With r2SCAN+rVV10, we obtain for rhombohedral strontium nitride iodide [R3̄m] (at T = 300 K) a cubic-to-harmonic force ratio in percent at classical thermal displacements of 17, a percent of heat-carrying phonon scattering due to four-phonon processes of 8 and a wave-like tunneling share of κL in percent of 4.